Calculated properties

formula, symmetry, system, theory, ionization potential (IP) [eV]
BiHfTaO6, Pna21, (110) surface, r2SCAN meta-GGA, 5.91
K2Na4PI3(01-12) surface, "P-3m1, no. 164", -, r2SCAN meta-GGA, 2.67
BaCuTeF(102) surface, "P4/nmm, no. 129", -, r2SCAN meta-GGA, 3.22
sodium ferrite(100) surface, "P41212, no. 92", -, r2SCAN meta-GGA, 4.41
MgCdZn2O4, I-42m, (102) surface, r2SCAN meta-GGA, 5.85
RbTlBiF6(100) surface, "P21/c, no. 14", -, r2SCAN meta-GGA, 6.77
Fr3OI, Pm-3m, (211) surface, r2SCAN meta-GGA, 1.65
Na2NiCoO4(10-1) surface, "C2/c, no. 15", -, r2SCAN meta-GGA, 4.18